Calculated properties

Calculations on Sc2Pt3Si2 (Pbam) with DFT (PBE) yield a computed band gap of 0.00 eV.
With r2SCAN+rVV10, we obtain for Pd₃BrCl₅ (P1) a computed band gap of 0.81 eV.
As measured, SiP2 (phase not stated) has a band gap of 2.0 eV. Calculations on SiP₂ (R3̄m) with r2SCAN+rVV10 yield a computed band gap of 0.00 eV.
Calculations on Pb3S2I2 (C2/m) with HSEsol yield a computed band gap of 1.85 eV.
Calculations on Cs₂I₃ (P3̄m1) with HSE06 hybrid DFT yield a computed band gap of 2.80 eV.
Calculations on PaTi2Si2C (P4/mmm) with r2SCAN meta-GGA yield a computed band gap of 0.00 eV.
With HSE06 hybrid DFT, we obtain for K₂PtIn (I4̄2m) a computed band gap of 0.00 eV.
With r2SCAN+rVV10, we obtain for ZnGa4TcTe8 (P-4) a computed band gap of 0.62 eV.
With DFT (PBEsol), we obtain for Ti₅Te₄ (I4/m) a computed band gap of 0.00 eV.
With r2SCAN meta-GGA, we obtain for Li₂EuYbSb₂ (Pmn2₁) a computed band gap of 0.00 eV.
With HSE06 hybrid DFT, we obtain for CaY₂SnTe₂ (P3̄m1) a computed band gap of 0.00 eV.
Calculations on Li₂ZnB₂O₅ (Pna2₁) with HSE06 hybrid DFT yield a computed band gap of 6.08 eV.